Calculated properties

crystal	system	functional	remark	quadrupole coupling C_Q of ¹⁷O [MHz]
low-density a-InGaZnO4 model with ρ = 5.24 g·cm⁻³	O atom (bonded to 2 Ga and 1 Zn at 1.81 to 2.09 Å), undefected host, quenched structure no. 1	HSE06 on r²SCAN geometries	such values missed their lab check; a learned potential made the glass	5.61